When ZrCu5 (space group P6/mmm) is calculated with DFT (r2SCAN), the ε2 at 3 eV excluding the intraband (Drude) term is 11 and the ε2 at 5 eV excluding the intraband (Drude) term is 6.3.
When BaPtAl (space group Pnma) is calculated with DFT (r2SCAN), the ε2 at 0.5 eV excluding the intraband (Drude) term is 58, the ε2 at 0.75 eV excluding the intraband (Drude) term is 46, the ε2 at 1 eV excluding the intraband (Drude) term is 38, the ε2 at 1.25 eV excluding the intraband (Drude) term is 24, the ε2 at 1.5 eV excluding the intraband (Drude) term is 19 and the ε2 at 2 eV excluding the intraband (Drude) term is 13.
We ran DFT (r2SCAN) on MgRh3In2 (space group P4/mmm) and found that its ε2 at 3 eV excluding the intraband (Drude) term is 9.7 and its ε2 at 5 eV excluding the intraband (Drude) term is 9.0.
When Y3GaAl2 (space group P-3m1) is calculated with DFT (r2SCAN), the ε2 at 0.5 eV excluding the intraband (Drude) term is 3.9, the ε2 at 0.75 eV excluding the intraband (Drude) term is 9.0, the ε2 at 1 eV excluding the intraband (Drude) term is 15, the ε2 at 1.25 eV excluding the intraband (Drude) term is 33, the ε2 at 1.5 eV excluding the intraband (Drude) term is 43 and the ε2 at 2 eV excluding the intraband (Drude) term is 30.
When PtAg2Au6 (space group C2/m) is calculated with DFT (r2SCAN), the ε2 at 0.5 eV excluding the intraband (Drude) term is 57, the ε2 at 0.75 eV excluding the intraband (Drude) term is 28, the ε2 at 1 eV excluding the intraband (Drude) term is 12, the ε2 at 1.25 eV excluding the intraband (Drude) term is 9.5, the ε2 at 1.5 eV excluding the intraband (Drude) term is 9.9 and the ε2 at 2 eV excluding the intraband (Drude) term is 10.
We ran DFT (r2SCAN) on PuNi3-type NdIr3 and found that its ε2 at 0.5 eV excluding the intraband (Drude) term is 103, its ε2 at 0.75 eV excluding the intraband (Drude) term is 64, its ε2 at 1 eV excluding the intraband (Drude) term is 52, its ε2 at 1.25 eV excluding the intraband (Drude) term is 48, its ε2 at 1.5 eV excluding the intraband (Drude) term is 45 and its ε2 at 2 eV excluding the intraband (Drude) term is 29.
When BaCuAgAs2 (space group I-4m2) is calculated with DFT (r2SCAN), the ε2 at 0.5 eV excluding the intraband (Drude) term is 13, the ε2 at 0.75 eV excluding the intraband (Drude) term is 16, the ε2 at 1 eV excluding the intraband (Drude) term is 17, the ε2 at 1.25 eV excluding the intraband (Drude) term is 24, the ε2 at 1.5 eV excluding the intraband (Drude) term is 16 and the ε2 at 2 eV excluding the intraband (Drude) term is 12.
When La3B2N4 (space group Immm) is calculated with DFT (r2SCAN), the ε2 at 3 eV excluding the intraband (Drude) term is 4.0 and the ε2 at 5 eV excluding the intraband (Drude) term is 5.7.
We ran DFT (r2SCAN) on YPdGa (space group P-62m) and found that its ε2 at 3 eV excluding the intraband (Drude) term is 11 and its ε2 at 5 eV excluding the intraband (Drude) term is 6.8.
We ran DFT (r2SCAN) on Ce3Ga4Cl (space group I4/mcm) and found that its ε2 at 0.5 eV excluding the intraband (Drude) term is 42, its ε2 at 0.75 eV excluding the intraband (Drude) term is 28, its ε2 at 1 eV excluding the intraband (Drude) term is 24, its ε2 at 1.25 eV excluding the intraband (Drude) term is 26, its ε2 at 1.5 eV excluding the intraband (Drude) term is 23 and its ε2 at 2 eV excluding the intraband (Drude) term is 19.
When VCr2C (space group Cmcm) is calculated with DFT (r2SCAN), the ε2 at 3 eV excluding the intraband (Drude) term is 21 and the ε2 at 5 eV excluding the intraband (Drude) term is 11.
We ran DFT (r2SCAN) on Mg2Rh2In (space group Immm) and found that its ε2 at 3 eV excluding the intraband (Drude) term is 9.0 and its ε2 at 5 eV excluding the intraband (Drude) term is 7.2.
We ran DFT (r2SCAN) on La2Rh2In3 (space group C2/m) and found that its ε2 at 3 eV excluding the intraband (Drude) term is 14 and its ε2 at 5 eV excluding the intraband (Drude) term is 7.5.
We ran DFT (r2SCAN) on EuFe2P2 (space group I4/mmm) and found that its ε2 at 3 eV excluding the intraband (Drude) term is 9.6 and its ε2 at 5 eV excluding the intraband (Drude) term is 8.9.
We ran DFT (r2SCAN) on MgInGa6 (space group P4/mmm) and found that its ε2 at 0.5 eV excluding the intraband (Drude) term is 214, its ε2 at 0.75 eV excluding the intraband (Drude) term is 157, its ε2 at 1 eV excluding the intraband (Drude) term is 124, its ε2 at 1.25 eV excluding the intraband (Drude) term is 68, its ε2 at 1.5 eV excluding the intraband (Drude) term is 44 and its ε2 at 2 eV excluding the intraband (Drude) term is 17.
We ran DFT (r2SCAN) on Ta5NbPt2 (space group P-4m2) and found that its ε2 at 0.5 eV excluding the intraband (Drude) term is 94, its ε2 at 0.75 eV excluding the intraband (Drude) term is 62, its ε2 at 1 eV excluding the intraband (Drude) term is 50, its ε2 at 1.25 eV excluding the intraband (Drude) term is 42, its ε2 at 1.5 eV excluding the intraband (Drude) term is 42 and its ε2 at 2 eV excluding the intraband (Drude) term is 35.
We ran DFT (r2SCAN) on Mg2MoPd9 (space group P4/mmm) and found that its ε2 at 0.5 eV excluding the intraband (Drude) term is 68, its ε2 at 0.75 eV excluding the intraband (Drude) term is 65, its ε2 at 1 eV excluding the intraband (Drude) term is 56, its ε2 at 1.25 eV excluding the intraband (Drude) term is 42, its ε2 at 1.5 eV excluding the intraband (Drude) term is 50 and its ε2 at 2 eV excluding the intraband (Drude) term is 24.
We ran DFT (r2SCAN) on NbPt2Cu (space group I4/mmm) and found that its ε2 at 3 eV excluding the intraband (Drude) term is 28 and its ε2 at 5 eV excluding the intraband (Drude) term is 9.5.
We ran DFT (r2SCAN) on Ca2Rh5SiB2 (space group P4/mbm) and found that its ε2 at 3 eV excluding the intraband (Drude) term is 11 and its ε2 at 5 eV excluding the intraband (Drude) term is 7.8.
We ran DFT (r2SCAN) on Sr2Ir2Ga2B (space group C2/m) and found that its ε2 at 0.5 eV excluding the intraband (Drude) term is 41, its ε2 at 0.75 eV excluding the intraband (Drude) term is 20, its ε2 at 1 eV excluding the intraband (Drude) term is 15, its ε2 at 1.25 eV excluding the intraband (Drude) term is 16, its ε2 at 1.5 eV excluding the intraband (Drude) term is 15 and its ε2 at 2 eV excluding the intraband (Drude) term is 12.
We ran DFT (r2SCAN) on Mg4RhPt (space group C2/m) and found that its ε2 at 0.5 eV excluding the intraband (Drude) term is 68, its ε2 at 0.75 eV excluding the intraband (Drude) term is 42, its ε2 at 1 eV excluding the intraband (Drude) term is 32, its ε2 at 1.25 eV excluding the intraband (Drude) term is 25, its ε2 at 1.5 eV excluding the intraband (Drude) term is 22 and its ε2 at 2 eV excluding the intraband (Drude) term is 12.
We ran DFT (r2SCAN) on Ni4Zn (space group I4/m) and found that its ε2 at 3 eV excluding the intraband (Drude) term is 9.5 and its ε2 at 5 eV excluding the intraband (Drude) term is 7.3.
When GdCoC2 (space group Amm2) is calculated with DFT (r2SCAN), the ε2 at 3 eV excluding the intraband (Drude) term is 12 and the ε2 at 5 eV excluding the intraband (Drude) term is 6.9.
We ran DFT (r2SCAN) on Ba5Rh2Zn5 (space group C2/m) and found that its ε2 at 3 eV excluding the intraband (Drude) term is 8.1 and its ε2 at 5 eV excluding the intraband (Drude) term is 3.4.
We ran DFT (r2SCAN) on AcSnH (space group Cmcm) and found that its ε2 at 0.5 eV excluding the intraband (Drude) term is 21, its ε2 at 0.75 eV excluding the intraband (Drude) term is 17, its ε2 at 1 eV excluding the intraband (Drude) term is 17, its ε2 at 1.25 eV excluding the intraband (Drude) term is 14, its ε2 at 1.5 eV excluding the intraband (Drude) term is 13 and its ε2 at 2 eV excluding the intraband (Drude) term is 15.
We ran DFT (r2SCAN) on HfTa4Nb2 (space group Ama2) and found that its ε2 at 0.5 eV excluding the intraband (Drude) term is 130, its ε2 at 0.75 eV excluding the intraband (Drude) term is 88, its ε2 at 1 eV excluding the intraband (Drude) term is 67, its ε2 at 1.25 eV excluding the intraband (Drude) term is 58, its ε2 at 1.5 eV excluding the intraband (Drude) term is 48 and its ε2 at 2 eV excluding the intraband (Drude) term is 28.
When V5W5Mo2 (space group C2/m) is calculated with DFT (r2SCAN), the ε2 at 3 eV excluding the intraband (Drude) term is 20 and the ε2 at 5 eV excluding the intraband (Drude) term is 21.
When HfRh5Ga4 (space group P4/mmm) is calculated with DFT (r2SCAN), the ε2 at 3 eV excluding the intraband (Drude) term is 13 and the ε2 at 5 eV excluding the intraband (Drude) term is 7.0.
When 1T-VSeS (space group P3m1) is calculated with r2SCAN+rVV10, the ε2 at 3 eV excluding the intraband (Drude) term is 7.4 and the ε2 at 5 eV excluding the intraband (Drude) term is 7.9.
We ran DFT (r2SCAN) on Zr3Fe2Co (space group Cmmm) and found that its ε2 at 0.5 eV excluding the intraband (Drude) term is 25, its ε2 at 0.75 eV excluding the intraband (Drude) term is 16, its ε2 at 1 eV excluding the intraband (Drude) term is 17, its ε2 at 1.25 eV excluding the intraband (Drude) term is 17, its ε2 at 1.5 eV excluding the intraband (Drude) term is 20 and its ε2 at 2 eV excluding the intraband (Drude) term is 22.
We ran DFT (r2SCAN) on Mg3Pt12Si (space group P4/mmm) and found that its ε2 at 0.5 eV excluding the intraband (Drude) term is 56, its ε2 at 0.75 eV excluding the intraband (Drude) term is 48, its ε2 at 1 eV excluding the intraband (Drude) term is 37, its ε2 at 1.25 eV excluding the intraband (Drude) term is 31, its ε2 at 1.5 eV excluding the intraband (Drude) term is 31 and its ε2 at 2 eV excluding the intraband (Drude) term is 36.
We ran DFT (r2SCAN) on PtAuZn6 (space group C2/m) and found that its ε2 at 0.5 eV excluding the intraband (Drude) term is 42, its ε2 at 0.75 eV excluding the intraband (Drude) term is 46, its ε2 at 1 eV excluding the intraband (Drude) term is 40, its ε2 at 1.25 eV excluding the intraband (Drude) term is 40, its ε2 at 1.5 eV excluding the intraband (Drude) term is 35 and its ε2 at 2 eV excluding the intraband (Drude) term is 19.